Calculated properties

1. InGaZnO<sub>4</sub> (amorphous, initially bare) after HBr adsorption to a surface coverage of 6.0 per square nanometer, removal of one surface atom as ZnBr2(g), 1.16 nm² slab cell: RPBE//r2SCAN+rVV10 (remark: not checked against measurements; a rebuilt layer, which a real surface needn't reach; an upper bound; one patch of a glass that a learned potential made) minimum removal energy over the sites sampled, any ligands coming from the surface 0.49 eV
2. gas-phase electron-impact dissociative ionization e + HfOI → HfO⁺ + I + 2e: B2GP-PLYP-D3(BJ)//ωB97X-D3(BJ) (remark: not checked against measurements) thermodynamic threshold (T = 0 K) 10.69 eV
3. amorphous indium gallium zinc oxide with an atomic ratio of In:Ga:Zn = 2:1:2, quenched sample no. 3, free of defects: r2SCAN ΔSCF (remark: such values missed their lab check; a learned potential made the glass) change in the mean O 1s − In 3d binding energy difference relative to crystalline In<sub>2</sub>O<sub>3</sub> 0.08 eV, Δ[E<sub>B</sub>(O 1s) − E<sub>B</sub>(Ga 2p)] (mean binding energies, relative to crystalline β-Ga<sub>2</sub>O<sub>3</sub>) -0.27 eV, change in the mean O 1s − Zn 2p binding energy difference relative to crystalline ZnO -0.33 eV
4. β-Si<sub>3</sub>N<sub>4</sub>(0001) surface with 6.0 NH<sub>2</sub>/nm² and 6.0 NH/nm², reaction N-H* + SiH(NMe2)3 → N-Si(NMe2)3* + H2 (first ligand exchange), in-plane supercell area 1.50 nm²: HSE06-D3(BJ)//r2SCAN+rVV10 (remark: not checked against measurements; includes a rearrangement after desorption) desorption energy of the gaseous product -0.53 eV
5. the reaction Mo(NH3)(OH)* → Mo(H2O)(NH2)* on Mo/N-terminated β-Mo2N(001): r2SCAN+rVV10//rev-vdW-DF2 (remark: the same calculation in rev-vdW-DF2 missed its lab check; only an estimate, as no saddle converged; further bonds break past the saddle) forward activation barrier from the adsorbed reactant 1.12 eV
6. Sr/Zr co-doped zinc-blende GaN (8.33% Sr and 8.33% Zr, as fractions of cation sites), zero external stress, random alloy modelled by one Ga<sub>40</sub>Sr<sub>4</sub>Zr<sub>4</sub>N<sub>48</sub> SQS: HSE06 on r2SCAN+rVV10 geometries (remark: this method missed its lab check) calculated energy gap (counting any defect levels) 2.54 eV
7. electron-attachment-induced cleavage of vapor-phase GeClI into neutral GeI and the atomic chlorine anion: r2SCAN-D4//ωB97X-D3(BJ) (remark: not checked against measurements) thermodynamic threshold (T = 0 K) 0.41 eV
8. a-Al<sub>2</sub>O<sub>3</sub> (7.2 OH/nm²), reaction [C2H5O]* + Mo(cht)(CO)3 → [C2H5O]Mo(cht)(CO)2* + CO (Mo(cht)(CO)3 = tricarbonyl(cycloheptatriene)molybdenum) at a full inhibitor layer of ethanol (bound by EtOH + OH* → C2H5O* + H2O; 5.4 per nm²), 1.11 nm² slab cell, gas phase at 10 Pa: transition-state theory on ωB97M-V//r2SCAN+rVV10 (remark: not checked against measurements; a spectator ligand has slipped on or left its metal; an unconfirmed saddle; one patch of a glass that a learned potential made; the slab has a lower form; with estimated vibrations) Arrhenius activation energy of the reaction from the adsorbed state at 250 °C 2.26 eV, base-10 logarithm of the unimolecular rate constant from the adsorbed state in s⁻¹ at 250 °C -9.9, log10 of the rate constant of the reverse reaction in s⁻¹ at 250 °C 5.2, log10 of the fraction of impinging molecules that react at 250 °C -21.5
9. clean (110) facet of W, reaction Ru(acac)2(CO)2 → Ru(acac)(CO)2* + acac* (Ru(acac)2(CO)2 = bis(acetylacetonato)dicarbonylruthenium), 1.48 nm² slab cell, gas phase at 10 Pa: transition-state theory on r2SCAN+rVV10 (remark: this method missed its lab check on sticking probabilities; crowded by its periodic images; the adsorbed molecule has a nearly broken bond; the product can fall back, so it assumes a further step that takes 1 s; the saddle covers only part of the step) log10 of the net turnover frequency in s⁻¹ at 150 °C, neglecting competing reactions 0.4, log10 of the net turnover frequency in s⁻¹ at 250 °C, neglecting competing reactions 0.2, log10 of the net turnover frequency in s⁻¹ at 350 °C, neglecting competing reactions 0.0, log10 of the net turnover frequency in s⁻¹ at 450 °C, neglecting competing reactions -0.1
10. the reaction RhCp(CO)2* + O* → RhCp(CO)* + CO2* on Rh(211): harmonic transition-state theory on RPBE//rev-vdW-DF2 (remark: a bond is so stretched that an adsorbate may be little more than its pieces; the saddle is only one stage's, and another may be higher; the barrier may be far too high, as the path may not begin at the reactant's lowest pose; DFT didn't follow the whole path) log10 of the site-normalized forward rate constant in s⁻¹ at unit coverages, 200 °C -8.4, log10 of the site-normalized forward rate constant in s⁻¹ at unit coverages, 300 °C -4.7, log10 of the site-normalized forward rate constant in s⁻¹ at unit coverages, 400 °C -2.2
11. Nb1 Rh1 (space group No. 51), single-crystalline, (111) top surface, I ∥ [01-1], specularity parameter p = 0 at all surfaces: PBEsol + a Boltzmann size-effect model (remark: not checked against measurements; its bulk resistivity comes from a calculation that missed its lab check; the lattice has imaginary phonons at 295 K in one or more functionals) ρ(295 K) of a square wire, w = h = 5 nm 40.6 μΩ·cm, ρ(295 K) of a square wire, w = h = 10 nm 33.5 μΩ·cm, ρ(295 K) of a square wire, w = h = 20 nm 30.1 μΩ·cm
12. a free-standing (110) film of 6 cation layers cut from tetragonal (P42/nmc) Hf0.5Zr0.5O2, indexed on a 3.6 × 3.6 × 5.2 Å cell, Hf and Zr in alternate planes, 2×1 cell, bare, held to its symmetry: HSE06 on r2SCAN+rVV10 geometries (remark: not checked against measurements; keeps its phase only while its symmetry is held; the k-mesh can miss a band edge) E<sub>ea</sub> relative to the bulk conduction-band edge (mean of both sides) 2.95 eV
13. pristine C54 TiSi<sub>2</sub>(001), surface Ti atom (bonded to 7 Si, and to O of the adsorbate; 0.1 Å below the adsorbate-free surface's top heavy atom) beside reacted NO (split into N (on Si and Ti) and O (on Si and Ti)), adsorption density 0.64 nm⁻²: PBEsol ΔSCF on r2SCAN+rVV10 geometries (remark: its lab check passed, but had no case like this; the thin slab distorts; the surface is metastable, as it has a lower form; other products may be lower) ΔE<sub>B</sub>(Ti 2p3/2) relative to the substrate line 0.39 eV
14. hydroxylated α-cristobalite SiO<sub>2</sub>(101) (single silanols, 4.9 OH/nm²), C atom (bonded to 3 H and Al; C-Al 1.96 Å) of intact adsorbed AlMe2Cl, adsorption density 0.61 nm⁻²: HSE06 ΔSCF on r2SCAN+rVV10 geometries (remark: not checked against measurements) C 1s XPS chemical shift vs. gas-phase Al(CH3)2Cl (its C bonded to 3 H and Al) -0.91 eV
15. reaction Ti(CH3CH(CH2)CH3)CpCl2* + H* → TiCpCl2* + CH3CH(CH3)CH3* on Al-terminated γ-TiAl(110): optB88-vdW//rev-vdW-DF2 (remark: the same calculation in rev-vdW-DF2 missed its lab check; the barrier may be far too high, as the path may not begin at the reactant's lowest pose) activation barrier from reactants adsorbed at infinite separation 1.32 eV
16. amorphous Ta2O5 with 4.7 OH per nm², reaction O-[C3H9Si]* + HfCl4 → O-HfCl3* + [C3H9Si]Cl at a full inhibitor layer of (dimethylamino)trimethylsilane (bound by SiMe3(NMe2) + H* → SiC3H9* + C2H7N; 3.9 per nm²), 1.27 nm² cell: r2SCAN+rVV10 (remark: not checked against measurements; one patch of a glass that a learned potential made; the slab has a lower form) reaction energy from the separated reactants to the adsorbed products 0.70 eV, E(separated products) − E(separated reactants) 0.10 eV
17. hexagonal HfRuP: TASK (remark: not checked against measurements; the lattice has imaginary phonons at 295 K in one or more functionals) total Fermi surface area, summed over both spins 18.4 Å⁻², Fermi velocity averaged over the Fermi surface 3.18 ×10⁵ m/s, N(E<sub>F</sub>) 0.687 states/(eV atom)
18. elementary step Ir(CH<sub>3</sub>NC(CH<sub>3</sub>)NCH<sub>2</sub>)* ⟶ Ir* + CH<sub>3</sub>NC(CH<sub>3</sub>)NCH<sub>2</sub>* on Al/Ir-terminated IrAl(110): harmonic transition-state theory on RPBE//rev-vdW-DF2 (remark: the barrier may be too low, as DFT didn't follow the whole path) log10 of the forward rate constant in s⁻¹ at 200 °C 1.8, log10 of the forward rate constant in s⁻¹ at 300 °C 3.7, log10 of the forward rate constant in s⁻¹ at 400 °C 5.1, common logarithm of the rate constant of the back reaction in s⁻¹ per site, at 300 °C and unit coverages 3.8
19. the reaction Si2* → 2 Si* on Ru(10-15): rev-vdW-DF2 (remark: not checked against measurements; an adsorbate's atoms are at most weakly bonded to each other) reaction energy at infinite separation of the adsorbed species -0.26 eV
20. Cu adatom on freestanding pristine 1H-MoS<sub>2</sub> monolayer, biaxially stretched by 6%, at the top of the penetration barrier: r2SCAN+rVV10 sheet distortion energy (E<sub>dist</sub>) 2.57 eV
21. scission of surface-bound COH into surface-bound OH and a carbon adatom on the Co/Si termination of CoSi<sub>2</sub>(110): optB88-vdW//rev-vdW-DF2 (remark: not checked against measurements) reaction energy at infinite separation of the adsorbed species -0.91 eV
22. gaseous BeMe, name: methylberyllium: ωB97M-V without VV10//ωB97X-D3(BJ) permanent electric dipole moment 0.16 D
23. Mo (space group No. 229), F–vacancy complex, equilibrium vacancies, 1 bar F<sub>2</sub>, compound formation excluded: r2SCAN (remark: not checked against measurements) log10 of the equilibrium concentration of dissolved F in atoms per host atom at 100 °C -17.5, log10 of the equilibrium concentration of dissolved F in atoms per host atom at 400 °C -11.1, log10 of the equilibrium concentration of dissolved F in atoms per host atom at 800 °C -8.0
24. hydroxylated monoclinic HfO2(-111), with 2.3 terminal OH and 2.3 bridging OH per nm², C atom (in C2F3O2; bonded to 3 F and C) of reacted CF3COOH (split into C2F3O2 (on Hf) and H (on O)), coverage 0.76 per nm²: HSE06 ΔSCF on r2SCAN+rVV10 geometries (remark: not checked against measurements; other products may be lower) BE(C 1s) − BE(C 1s, C bonded to 3 F and C in CF<sub>3</sub>COOH gas) -1.38 eV
25. anatase cell of 16 TiO<sub>2</sub> units in which scandium replaces 1 of the titanium atoms and fluorine replaces 1 of the oxygen atoms, lowest-energy config. found, stress = 0, s.g. Pmm2, ideal-anatase axes a ≤ b: r2SCAN+rVV10 (remark: not checked against measurements) unit cell parameter a 3.789 Å, b 3.789 Å, c-axis length 9.596 Å, formula unit volume V<sub>fu</sub> 34.44 Å^3
26. gaseous ZrCl3(NCO), name: trichloro(isocyanato)zirconium: ωB97M-V//ωB97X-D3(BJ) weight of Zr-centered 4d orbitals in the relaxed anion's excess-electron orbital 70 %, weight of Cl-centered 3p orbitals in the relaxed anion's excess-electron orbital 10 %, weight of Zr-centered 5s orbitals in the relaxed anion's excess-electron orbital 8 %, proportion of the added electron's orbital lying outside the occupied shells of the free atoms at the optimized anion geometry 7 %, rms radius of the added electron's orbital at the anion equilibrium geometry 1.7 Å
27. (110) surface of MgF<sub>2</sub>, reaction Mg* + 2 F* + 2 Ga(NMe2)3(g) → Mg vacancy + Mg(NMe2)2(g) + 2 GaF(NMe2)2(g) at a top Mg atom (originally bonded to 5 F), 1.58 nm² slab cell: r2SCAN+rVV10 (remark: this method missed its lab check on which materials etch) overall reaction energy per atom removed 7.65 eV
28. uncovered (110) face of tantalum, surface Ta atom (bonded to H and 10 Ta, and to O of the adsorbate; level with the adsorbate-free surface's top heavy atom) beside reacted MeOH (split into CH3O (on Ta) and H (on Ta)), adsorption density 0.81 nm⁻²: RPBE ΔSCF on r2SCAN+rVV10 geometries (remark: other products may be lower) Fermi-referenced Ta 4f7/2 XPS binding energy calibrated to a single measured peak 22.20 eV, ΔE<sub>B</sub>(Ta 4f7/2) relative to the substrate line 0.63 eV
29. H-passivated Si(111) surface with one H per top-layer Si, ordered monolayer of the alkene C20H40 (Si-H* + R-CH=CH2 → Si-CH2CH2R*, R = octadecyl), grafting density 5.21 molecules/nm², 2 per simulation cell: rev-vdW-DF2 no. of gauche bonds in tails 0 per cell, average number of bonds to the surface 1 per molecule, mean bond length between adsorbate C and surface Si 1.94 Å
30. unpassivated Ir(111) surface, reaction MoF6 → MoF5* + F* (dissociative adsorption), in-plane supercell area 1.02 nm²: transition-state theory on r2SCAN+rVV10 (remark: this method missed its lab check on barriers; a lower path may exist; other bonds change too) base-10 logarithm of the rate constant (s⁻¹) at 100 °C, with the adsorbed state as the initial state 5.6, base-10 logarithm of the rate constant (s⁻¹) at 200 °C, with the adsorbed state as the initial state 6.8, base-10 logarithm of the rate constant (s⁻¹) at 300 °C, with the adsorbed state as the initial state 7.7, base-10 logarithm of the rate constant (s⁻¹) at 400 °C, with the adsorbed state as the initial state 8.2
31. isolated Na atom on suspended single-layer h-BN with a V_B defect whose 3 nearest-neighbour atoms are replaced by O, at its landing site: r2SCAN+rVV10 Bader charge of Na 0.24 e, Hirshfeld moment on Na 0.66 μB, net spin magnetization 1 μB, nearest-neighbour Na–O distance 2.44 Å
32. gas-phase dissociative ionization e⁻ + YCl2(OEt) → YCl(OEt)⁺ + Cl + 2 e⁻: B2GP-PLYP-D3(BJ)//ωB97X-D3(BJ) (remark: not checked against measurements) thermodynamic threshold (T = 0 K) 11.18 eV